initially bare amorphous Al2O3, after replacing 2.7 O per nm² by 2 F each, 1.11 nm² cell; HSE06//r²SCAN+rVV10 (remark: a rebuilt layer, which a real surface needn't reach; one patch of a glass that a learned potential made; the slab may be too thin); highest occupied state of the slab's upper half relative to the vacuum level -9.51 eV; lowest unoccupied eigenvalue of the upper half of the slab, aligned to the vacuum level -3.11 eV
rearranged form of amorphous Si3N4 with F and NH, after replacing 0.9 N per nm² by 3 F each, cell area 1.16 nm²; HSE06//r²SCAN+rVV10 (remark: one patch of a glass that a learned potential made); highest occupied state of the slab's upper half relative to the vacuum level -7.48 eV; lowest unoccupied eigenvalue of the upper half of the slab, aligned to the vacuum level -2.20 eV
AlN (10$\bar{1}$0) surface, bare before adsorption, with 6.5 × 10¹⁴ H atoms/cm² adsorbed, cell area 0.93 nm²; r²SCAN+rVV10; highest occupied state of the slab's upper half relative to the vacuum level -6.38 eV; lowest unoccupied eigenvalue of the upper half of the slab, aligned to the vacuum level -2.62 eV
otherwise clean, siloxane-terminated (0001) surface of α-quartz SiO$_2$ at an adsorbed HCl coverage of 2.8 nm⁻², cell area 1.44 nm²; HSE06//r²SCAN+rVV10 (remark: a rebuilt layer, which a real surface needn't reach); highest occupied state of the slab's upper half relative to the vacuum level -9.20 eV; lowest unoccupied eigenvalue of the upper half of the slab, aligned to the vacuum level -1.36 eV
a rearranged form of fluorinated rutile TiO2(110), with terminal F and bridging F, after replacing 0.9 O per nm² by 2 F each, 1.15 nm² cell; r²SCAN+rVV10 (remark: sensitive to the slab's thickness); highest occupied state of the slab's upper half relative to the vacuum level -9.38 eV; lowest unoccupied eigenvalue of the upper half of the slab, aligned to the vacuum level -6.37 eV
clean monoclinic HfO$_2$($\bar{1}$11) surface after O-to-S exchange at 6.9 sites per nm², cell area 1.31 nm²; r²SCAN+rVV10 (remark: a rebuilt layer, which a real surface needn't reach); highest occupied state of the slab's upper half relative to the vacuum level -7.08 eV; lowest unoccupied eigenvalue of the upper half of the slab, aligned to the vacuum level -4.08 eV
H-terminated Si(100)-(2×1), one H per dimer atom, after substituting F for 6.8 H per nm², cell area 1.18 nm²; HSE06//r²SCAN+rVV10 (remark: r2SCAN+rVV10 missed its lab check on level shifts); highest occupied state of the slab's upper half relative to the vacuum level -7.08 eV; lowest unoccupied eigenvalue of the upper half of the slab, aligned to the vacuum level -5.41 eV
a rearranged form of amorphous InGaZnO4 with OH, after adsorbing 0.9 HF per nm², 1.16 nm² cell; HSE06//r²SCAN+rVV10 (remark: one patch of a glass that a learned potential made); highest occupied state of the slab's upper half relative to the vacuum level -7.43 eV; lowest unoccupied eigenvalue of the upper half of the slab, aligned to the vacuum level -4.03 eV